Computed values

magnesium fluoride (Imma, orthorhombic), neutral native F interstitial, 24-atom host supercell, F-rich regime / SevenNet-l3i5 (machine-learned potential) / ΔEf: -0.9 eV
Ge4TeSe3 (R3m, rhombohedral), Bi at the Te position, substitution level 1/4 / PBEsol / substitutional energy: 1.0 eV
alpha′-Ag3In (Pm-3m), Pb substituting for In, 1 in 8 / PBEsol / substitutional energy: 0.7 eV
HfZrTiSe6 (P3m1, trigonal), Sc at the Hf position, substitution level 1/4 / PET-OMat-S (machine-learned potential) (remark: doubtful: it includes the strain energy of another functional's geometry) / substitutional energy: 0.0 eV